First-principles data

| formula | space group | functional | polycrystalline transverse sound velocity [km s⁻¹] | Debye temperature Θ$_{D}$ from the average sound velocity [K] |
|---|---|---|---|---|
| Sn$_{4}$Pt$_{3}$ | #12 | PBEsol | 1.772 | 216.8 |